Computed values

At the binary-encounter-Bethe (BEB) theory on G0W0 levels//ωB97X-D3(BJ) level, gaseous Ir(NO) (name: nitrosyliridium) (remark: not checked against measurements) shows a total electron ionization (EI) cross-section maximum of 11.3 Å² and an electron energy at the ionization cross section maximum of 72 eV.

At the binary-encounter-Bethe (BEB) theory on G0W0 levels//ωB97X-D3(BJ) level, gaseous BaH2 (name: barium dihydride) (remark: this method missed its lab check; too low, as an outer core shell is left out) shows a total electron ionization (EI) cross-section maximum of 8.55 Å².

At the binary-encounter-Bethe (BEB) theory on Hartree-Fock orbitals with an ωB97M-V threshold level, gaseous NClBr (name: bromochloronitrogen) (remark: this method missed its lab check) shows a total electron ionization (EI) cross-section maximum of 8.50 Å².

At the binary-encounter-Bethe (BEB) theory on G0W0 levels//ωB97X-D3(BJ) level, gaseous Zn(NEt2) (name: (diethylamido)zinc) (remark: this method missed its lab check) shows a total electron ionization (EI) cross-section maximum of 17.5 Å².